Compound & System & Theory & Remark & d_min(Al_ads-Ru_surf) [Å] & d_min(Cl_ads-Ru_surf) [Å] & d_min(C_ads-Ru_surf) [Å] & Maximum adsorption-induced Al–C bond length change [Å] & Maximum adsorption-induced Al–Cl bond length change [Å] & Maximum adsorption-induced C–H bond length change [Å] \\
\hline
AlMe2Cl on the (10-10) face of bare Ru & coverage 1.09 per nm², intact & r²SCAN+rVV10 & at best metastable, as a reacted form is lower in r2SCAN+rVV10 & 2.48 & 2.55 & 2.22 & 0.298 & 0.150 & 0.032 \\